First-principles data

Crystal  Case  Theory  Remark  E$_t$ − E$_V$ (0/-2, m-HfO$_2$) [eV]
Si on Hf's site near the interface of monoclinic HfO2(001) on amorphous SiO2  3.9 Å into the monoclinic HfO2 from interface 1, at a site bonded to 7 O  TASK  one site in one model; the same calculation in HSE06 missed its lab check  4.83